Calculated properties

Crystal  Space group  System  Method  Remark  Result
product complex of the gas-phase ligand exchange Mo(CH2CHCH2)Cp(CO)2 + BH3 → MoHCp(CO)2 + BH2CH2CHCH2  -  singlet  ωB97X-D3(BJ)  -  B-C distance (bond that the reaction forms) 1.60 Å; B-C Mayer bond order (bond that the reaction forms) 1.08
a-Si3N4 surface bearing 4.3 NH2 groups and 4.3 NH groups per nm²  -  reaction N-H* + RuCpEt(CO)2 → N-Ru(C5H5)(CO)2* + C2H6 (RuCpEt(CO)2 = dicarbonyl(cyclopentadienyl)(ethyl)ruthenium), 1.16 nm² cell  rev-vdW-DF2//r2SCAN+rVV10  r2SCAN+rVV10 missed its lab check on barriers; its edge-sharing tetrahedra may be unusually reactive; one patch of a glass that a learned potential made; the slab has a lower form  activation barrier (from the adsorbed state) 2.13 eV; transition-state energy (relative to the separated reactants) 1.43 eV
NiSi  Pnma  Mo on Ni's site  r2SCAN meta-GGA  not checked against measurements  formation energy relative to that of Mo's most stable site (extreme Ni-rich limit, where a native defect costs no energy) 0.00 eV; formation energy relative to that of Mo's most stable site (extreme Si-rich limit, where a native defect costs no energy) 0.00 eV; formation energy relative to that of Mo's most stable site (chemical potentials midway between their two extremes) 0.00 eV
the gas-phase reaction ZnMe(acac) → ZnMe + acac  -  acac: acetylacetonato  a collision-limit estimate on ωB97M(2)//PBE0-D3(BJ)  not checked against measurements  log10 of an upper bound on the high-pressure rate constant in s⁻¹ (200 °C) -26.8; log10 of an upper bound on the high-pressure rate constant in s⁻¹ (300 °C) -18.7; log10 of an upper bound on the high-pressure rate constant in s⁻¹ (400 °C) -13.1
4H-SiC  -  Si-site Zn (Zn_{Si}), 4H polytype, charge 0, spin 1, on the hexagonal site of Si, about Cs symmetry, nucleus: C with 3 Si at 1.85 to 1.87 Å and 1 Zn at 2.12 Å, with the most spin  PBEsol on HSE06 geometries  -  isotropic ¹³C hyperfine coupling a 11.3 MHz; axial ¹³C hyperfine coupling b (A∥ = a + 2b) 12.6 MHz; net spin on the atom (in its Voronoi cell) 0.294 electrons
gaseous SnH2(tBu)  -  name: (tert-butyl)dihydridotin  ωB97X-D3(BJ)  -  Hirshfeld charge on the Sn atom 0.26 e; Hirshfeld charge on each lone H on the central Sn -0.10 e; Hirshfeld charge on the tert-butyl ligand -0.05 e; Hirshfeld spin population on the Sn atom 0.76; Hirshfeld spin population on each lone H on the central Sn 0.05; Hirshfeld spin population on the tert-butyl ligand 0.13
electron-impact fragmentation of C2F3I gas into the cation C2F3⁺ and the atomic anion I⁻  -  parent molecule: trifluoroiodoethylene  B2GP-PLYP-D3(BJ)//ωB97X-D3(BJ)  not checked against measurements; a ground state's spin is unsure  thermochemical threshold energy at 0 K 9.89 eV
appearance of Cl⁺ from gaseous IrO2Cl under electron impact (co-products: IrO2 + 2 e⁻)  -  -  r2SCAN-D4//ωB97X-D3(BJ)  not checked against measurements  thermochemical threshold energy at 0 K 16.80 eV